{"compound": "ordered Ba₀.₅Sr₂.₅Zn₂", "space_group": "P4/mmm, No. 123", "method": "DFT-r2SCAN", "elastic constant C11 [GPa]": 43.2, "elastic constant C12 [GPa]": 9.9, "elastic constant C13 [GPa]": 10.4, "elastic constant C33 [GPa]": 37.5, "elastic constant C44 [GPa]": 13.1, "elastic constant C66 [GPa]": 15.2}
{"compound": "AlN₂ZnZr₄", "space_group": "P6̄m2, No. 187", "method": "DFT-r2SCAN", "elastic constant C11 [GPa]": 273, "elastic constant C12 [GPa]": 76.3, "elastic constant C13 [GPa]": 93.4, "elastic constant C33 [GPa]": 231, "elastic constant C44 [GPa]": 101}